First-principles data

crystal; space group; case; functional; remark; surface energy [J/m²]
Al4GeP3(113) surface; P-4m2, #115; -; DFT (PBEsol); -; 0.94
TaTe2I2; C2/m; (021) surface; r²SCAN+rVV10; -; 0.17
InV2O5(023) surface; Cmcm, #63; -; DFT (r2SCAN); -; 0.84
Zn2AsBr(102) surface; I-42d, #122; -; r²SCAN+rVV10; -; 0.54
NaCu2SbS4; I-4; (123) surface; r²SCAN+rVV10; may be polar; 0.44
LiHTeO4(001) surface; Pc, #7; -; r²SCAN+D4; -; 0.81
BeSiN2(112) surface; P-4m2, #115; -; DFT (r2SCAN); -; 2.71
NaCoTiO4(01-1) surface; P-1, #2; treated as non-magnetic; DFT (r2SCAN); -; 1.07
chalcopyrite MgGeSb2(110) surface; -; -; r²SCAN+rVV10; -; 0.63
NbS3-I(001) surface; P-1, #2; -; r²SCAN+D4; -; 0.14
orthorhombic GdAlO3(010) surface; -; -; DFT (r2SCAN); -; 1.66
Ca2MgPd13Si2(001) surface; P4/mmm, #123; -; DFT (r2SCAN); -; 1.28
OsSi2P4(001) surface; P1, #1; -; DFT (r2SCAN); may be polar; 1.46
Hf2NiRuSb2(101) surface; I-42d, #122; treated as non-magnetic; DFT (r2SCAN); may be polar; 1.94
AlSbTeO6; P312; (10-10) surface; r²SCAN+D4; -; 1.01
ZnTiN2; P21; (203) surface; r²SCAN+rVV10; -; 1.81